Simulation summary

We ran derived from r2SCAN and from AFQMC on cohesion (with the RPA's size correction) on calcite-type AlBO3 (space group R-3c) and found that its AFQMC cohesive energy per unit volume is 0.834 eV/Å³.